- ZnCuSr$_{2}$ (R3m, no. 160), +3.6% axial strain in the [11-20] direction: DFT (PBEsol) density of states within about 0.2 eV of the Fermi level 0.679 states/eV per atom, mean Fermi velocity 4.811 10⁵ m/s, energy relative to the unstrained cell 3.493 meV/atom, uniaxial stress, positive in tension 1.085 GPa
- LaCa$_{2}$S$_{3}$ (P-3m1, no. 164): MS-B86bl density of states within about 0.2 eV of the Fermi level 0.281 states/eV per atom